Computed values

formula	symmetry	theory	volume [Å³ per atom]
YInBi	I4/mmm	r2SCAN+rVV10	28.1